Within DFT (r2SCAN), NaMn₂Te₃ in No. 164 is found to have a maximum magnetic moment on an individual atom of 4.33 μB, a magnetisation μ0M of 0.66 T, a Fermi-level spin polarization magnitude of 100 % and an energy gain of the FM state over the most stable alternative spin configuration of 5 meV per magnetic atom.

Within r2SCAN+U, VP2O6 in C2/c is found to have a volume per atom of 11.7 Å³ per atom.

BiSn₂O₆ in No. 136 was studied in G0W0@r2SCAN, where its Fermi-level band narrowing in r2SCAN-based single-shot GW equals -13 %, its G0W0 occupied bandwidth (r2SCAN starting point) equals 9.83 eV and its Z(EF) from r2SCAN-based G0W0 equals 0.58.

Cs2CdTe2 in Ibam (temperature: 300) was studied in Boltzmann equation in PET-MAD, on a structure that the potential relaxed and DFT didn't, where its relative coherence contribution to the lattice thermal conductivity at 300 K (BTE, machine-learned potential) equals 13.68 %, its relative weight of the four-phonon channel in the scattering of phonons that carry heat, from MLIP-based Boltzmann transport at 300 K equals 13.1 %, its cutoff MFP giving half of the total lattice thermal conductivity at 300 K by the BTE with a machine-learned force field equals 11.3 nm, its lattice thermal conductivity κa at 300 K (Boltzmann transport, ML potential) equals 0.47 W m-1 K-1, its b-axis lattice thermal conductivity at 300 K (machine-learned interatomic potential, phonon BTE) equals 0.34 W m-1 K-1 and its lattice contribution to the c-axis thermal conductivity at 300 K from Boltzmann transport theory with a machine learning potential (MLP) equals 0.72 W m-1 K-1.

Within DFT (r2SCAN), TaWB₂ in No. 119 is found to have a volume per atom of 10.8 Å³ per atom.

Li₈Mg₄Hg₃CdP₈ in No. 81 was studied in DFT (r2SCAN), where its calculated band gap equals 1.38 eV.

CsFeAlH₆ in No. 149 was studied in r2SCAN+rVV10, where its formation energy equals -0.23 eV per atom.

Na₁₆Al₈Ta₅Nb₃O₄₀ in No. 1 was studied in DFT (r2SCAN), where its magnetization M equals 0.00 μB/atom.